At the DFT (r2SCAN) level, Zn2PN3 (space group Cmc21) (+2.4% uniaxial strain along [100], other dimensions held) shows a hole eff. mass (directional harmonic avg.) of 0.860 m0, a total energy per atom referenced to zero strain of 6.166 meV per atom and a σ_uniaxial (tensile > 0) of 8.018 GPa.

According to PBEsol+DMFT, K2NiCl5 (space group I4mm, No. 107) has a maximum long-time d-shell magnetic moment in the paramagnetic phase of 1.024 Bohr magnetons and a highest instantaneous on-site magnetic moment of the d electrons of 1.389 Bohr magnetons.